formula  symmetry  case  functional  result
B1 NaBr  -  ε$_{biax}$ = +1% in the (111) plane  PBEsol+D3(BJ)  total energy per atom referenced to zero strain 0.470 meV per atom; direction-averaged in-plane stress σ$_{ip}$ (positive for tension) 0.370 GPa
GaSb  -  -1% [001] uniaxial strain  DFT (PBE)  total energy per atom referenced to zero strain 0.447 meV per atom; tension-positive uniaxial stress -0.491 GPa
Al$_2$InPAs$_2$  P3m1, no. 156  ε = -2.25% along [1$\bar{1}$00], all other strain components zero  DFT (PBEsol)  total energy per atom referenced to zero strain 4.795 meV per atom; tension-positive uniaxial stress -2.888 GPa
kotulskite (PdTe)  P6$_3$/mmc, no. 194  +1.5% biaxial strain parallel to (0001), zero out-of-plane strain  PET-MAD-S 1.6 (machine-learned potential)  total energy per atom referenced to zero strain 6.767 meV per atom; direction-averaged in-plane stress σ$_{ip}$ (positive for tension) 3.161 GPa
HgSrO$_2$  R$\bar{3}$m, no. 166  +1.5% biaxial strain parallel to (0001), zero out-of-plane strain  DFT-LDA  total energy per atom referenced to zero strain 3.818 meV per atom; direction-averaged in-plane stress σ$_{ip}$ (positive for tension) 2.096 GPa
Cu$_2$BaSe$_2$  I4/mmm, no. 139  -1.5% biaxial strain parallel to (001), zero out-of-plane strain  DFT (PBEsol)  total energy per atom referenced to zero strain 4.712 meV per atom; direction-averaged in-plane stress σ$_{ip}$ (positive for tension) -2.427 GPa
β-cristobalite SiO$_2$  I$\bar{4}$2d, no. 122  ε$_{biax}$ = -3% in the (110) plane  r2SCAN meta-GGA  total energy per atom referenced to zero strain 8.646 meV per atom; direction-averaged in-plane stress σ$_{ip}$ (positive for tension) -2.783 GPa
AlBP$_2$  R3m, no. 160  ε$_{biax}$ = -0.5% in the (11$\bar{2}$0) plane  DFT (PBE)  total energy per atom referenced to zero strain 0.634 meV per atom; direction-averaged in-plane stress σ$_{ip}$ (positive for tension) -1.270 GPa